- orthorhombic In₂Al₃PAs₄ (Imm2), (010) facet, 4.1 Å thick film: GGA-PBEsol ionization potential 5.28 eV
- rhombohedral CdInAlO₄ (R3m), (11-20) facet, 5.0 Å thick film: GGA-PBE ionization potential 5.59 eV